Computed values

Calculations on gaseous Te(SiH3)Cl (name: chloro(silyl)tellurium) with binary-encounter-Bethe (BEB) theory on Hartree-Fock orbitals with an ωB97M-V threshold (remark: not checked against measurements) yield a total electron-impact ionization cross section at 10 eV of 0.399 Å², a total electron-impact ionization cross section at 12 eV of 1.17 Å², a total electron-impact ionization cross section at 15 eV of 2.92 Å², a total electron-impact ionization cross section at 20 eV of 6.13 Å², a total electron-impact ionization cross section at 30 eV of 10.0 Å² and a total electron-impact ionization cross section at 50 eV of 12.5 Å².
Calculations on gaseous GeClI3 (name: chlorotriiodogermane) with binary-encounter-Bethe (BEB) theory on Hartree-Fock orbitals with an ωB97M-V threshold (remark: not checked against measurements) yield a total electron-impact ionization cross section at 10 eV of 0.0601 Å², a total electron-impact ionization cross section at 12 eV of 1.44 Å², a total electron-impact ionization cross section at 15 eV of 5.09 Å², a total electron-impact ionization cross section at 20 eV of 10.6 Å², a total electron-impact ionization cross section at 30 eV of 16.8 Å² and a total electron-impact ionization cross section at 50 eV of 20.5 Å².
With binary-encounter-Bethe (BEB) theory on Hartree-Fock orbitals with an ωB97M-V threshold, we obtain for gaseous GaH2Et (name: ethyldihydridogallium) (remark: not checked against measurements) a total electron-impact ionization cross section at 10 eV of 0.0302 Å², a total electron-impact ionization cross section at 12 eV of 0.404 Å², a total electron-impact ionization cross section at 15 eV of 1.37 Å², a total electron-impact ionization cross section at 20 eV of 3.58 Å², a total electron-impact ionization cross section at 30 eV of 6.62 Å² and a total electron-impact ionization cross section at 50 eV of 9.05 Å².
Calculations on gaseous WO2(OMe) (name: methoxodioxotungsten) with binary-encounter-Bethe (BEB) theory on Hartree-Fock orbitals with an ωB97M-V threshold (remark: not checked against measurements; Hartree-Fock's electronic state may differ from DFT's) yield a total electron-impact ionization cross section at 10 eV of 0.0379 Å², a total electron-impact ionization cross section at 12 eV of 0.176 Å², a total electron-impact ionization cross section at 15 eV of 0.734 Å², a total electron-impact ionization cross section at 20 eV of 2.66 Å², a total electron-impact ionization cross section at 30 eV of 5.97 Å² and a total electron-impact ionization cross section at 50 eV of 9.11 Å².
With binary-encounter-Bethe (BEB) theory on Hartree-Fock orbitals with an ωB97M-V threshold, we obtain for gaseous Se(NHMe)2 (name: bis(methylamido)selenium) (remark: not checked against measurements) a total electron-impact ionization cross section at 10 eV of 0.382 Å², a total electron-impact ionization cross section at 12 eV of 1.12 Å², a total electron-impact ionization cross section at 15 eV of 2.56 Å², a total electron-impact ionization cross section at 20 eV of 5.47 Å², a total electron-impact ionization cross section at 30 eV of 9.83 Å² and a total electron-impact ionization cross section at 50 eV of 13.4 Å².
With binary-encounter-Bethe (BEB) theory on Hartree-Fock orbitals with an ωB97M-V threshold, we obtain for gaseous CBrI3 (name: bromotriiodomethane) (remark: not checked against measurements) a total electron-impact ionization cross section at 10 eV of 0.205 Å², a total electron-impact ionization cross section at 12 eV of 2.02 Å², a total electron-impact ionization cross section at 15 eV of 5.72 Å², a total electron-impact ionization cross section at 20 eV of 11.1 Å², a total electron-impact ionization cross section at 30 eV of 17.0 Å² and a total electron-impact ionization cross section at 50 eV of 20.6 Å².
Calculations on gaseous ZnCpEt (name: (cyclopentadienyl)(ethyl)zinc) with binary-encounter-Bethe (BEB) theory on Hartree-Fock orbitals with an ωB97M-V threshold (remark: not checked against measurements) yield a total electron-impact ionization cross section at 10 eV of 0.584 Å², a total electron-impact ionization cross section at 12 eV of 1.62 Å², a total electron-impact ionization cross section at 15 eV of 3.31 Å², a total electron-impact ionization cross section at 20 eV of 7.21 Å², a total electron-impact ionization cross section at 30 eV of 12.9 Å² and a total electron-impact ionization cross section at 50 eV of 17.8 Å².
With binary-encounter-Bethe (BEB) theory on Hartree-Fock orbitals with an ωB97M-V threshold, we obtain for gaseous WCl2Br3 (name: tribromodichlorotungsten) (remark: not checked against measurements; its ionization threshold is unsure; Hartree-Fock's electronic state may differ from DFT's) a total electron-impact ionization cross section at 10 eV of 0.255 Å², a total electron-impact ionization cross section at 12 eV of 0.853 Å², a total electron-impact ionization cross section at 15 eV of 3.41 Å², a total electron-impact ionization cross section at 20 eV of 8.90 Å², a total electron-impact ionization cross section at 30 eV of 15.7 Å² and a total electron-impact ionization cross section at 50 eV of 20.7 Å².
With binary-encounter-Bethe (BEB) theory on Hartree-Fock orbitals with an ωB97M-V threshold, we obtain for gaseous Se(SiH3) (name: (silyl)selenium) (remark: not checked against measurements) a total electron-impact ionization cross section at 10 eV of 0.0893 Å², a total electron-impact ionization cross section at 12 eV of 0.583 Å², a total electron-impact ionization cross section at 15 eV of 1.92 Å², a total electron-impact ionization cross section at 20 eV of 4.13 Å², a total electron-impact ionization cross section at 30 eV of 6.85 Å² and a total electron-impact ionization cross section at 50 eV of 8.46 Å².
Calculations on gaseous Y(vinyl)Cl2 (name: dichloro(vinyl)yttrium) with binary-encounter-Bethe (BEB) theory on Hartree-Fock orbitals with an ωB97M-V threshold (remark: not checked against measurements; Hartree-Fock's electronic state may differ from DFT's) yield a total electron-impact ionization cross section at 10 eV of 0.00142 Å², a total electron-impact ionization cross section at 12 eV of 0.370 Å², a total electron-impact ionization cross section at 15 eV of 2.56 Å², a total electron-impact ionization cross section at 20 eV of 6.18 Å², a total electron-impact ionization cross section at 30 eV of 10.8 Å² and a total electron-impact ionization cross section at 50 eV of 14.4 Å².
Calculations on gaseous Ru(allyl)Br(CO)2 (name: (allyl)bromodicarbonylruthenium) with binary-encounter-Bethe (BEB) theory on Hartree-Fock orbitals with an ωB97M-V threshold (remark: not checked against measurements; Hartree-Fock's electronic state may differ from DFT's) yield a total electron-impact ionization cross section at 10 eV of 0.401 Å², a total electron-impact ionization cross section at 12 eV of 1.48 Å², a total electron-impact ionization cross section at 15 eV of 3.66 Å², a total electron-impact ionization cross section at 20 eV of 7.50 Å², a total electron-impact ionization cross section at 30 eV of 13.8 Å² and a total electron-impact ionization cross section at 50 eV of 19.3 Å².
With binary-encounter-Bethe (BEB) theory on Hartree-Fock orbitals with an ωB97M-V threshold, we obtain for gaseous P2H4 (name: diphosphane) (remark: not checked against measurements) a total electron-impact ionization cross section at 10 eV of 0.0561 Å², a total electron-impact ionization cross section at 12 eV of 0.739 Å², a total electron-impact ionization cross section at 15 eV of 2.00 Å², a total electron-impact ionization cross section at 20 eV of 4.29 Å², a total electron-impact ionization cross section at 30 eV of 7.08 Å² and a total electron-impact ionization cross section at 50 eV of 8.81 Å².